Calculated properties

- Si(111) terminated with one Cl per outermost Si atom, etch step H(g) → H (on the site's own Si), with the surface's Si-Si (the named bond) parted (the first reaction of H• near the Si-Si back bond of (*Si)2SiCl2; once the site has reacted with 1 Cl2), surface unit cell of 1.15 nm²: RPBE//r2SCAN+rVV10 (remark: r2SCAN+rVV10 missed its lab check on barriers; an adsorbed atom starts beneath the surface; another bond may react more easily; includes the strain of a crowded layer; semilocal DFT tends to lower or remove radicals' barriers; the path was followed in a higher electronic state) intrinsic activation energy (relative to the adsorbed reactant) 0.30 eV, relative energy of the transition state, with the separated reactants as zero 0.37 eV, overall barrier height, max(E_j − E_i) for state j after state i 0.37 eV
- (101) surface of α-cristobalite SiO2 with 4.9 chlorine atoms per square nanometer, etch step (*O)3SiCl + HF(g) + HF(g) → (*O)3SiF + HCl(g) + HF(g) (HF replacing Cl, with a second HF as the proton's relay), 1.63 nm² supercell: r2SCAN+rVV10 (remark: this method missed its lab check on barriers) energy barrier from the adsorbed reactants to the transition state 1.12 eV, transition-state energy minus the sum of the isolated reactant energies 0.45 eV, activation energy of the reverse reaction starting from the adsorbed products 1.53 eV